DFT results

Compound, Space group, System, Theory, Result
rutile niobium(IV) oxide, No. 136, -, PBE+U, density of electronic states g(E) within roughly 0.2 eV on either side of the Fermi level 0.542 states/eV per atom
ordered W0.375Mo0.625, No. 5, "+2.4% (001) biaxial strain, out-of-plane dimension fixed", r2SCAN, density of electronic states g(E) within roughly 0.2 eV on either side of the Fermi level 0.523 states/eV per atom; ⟨σ∥⟩ (tension positive) 14.12 GPa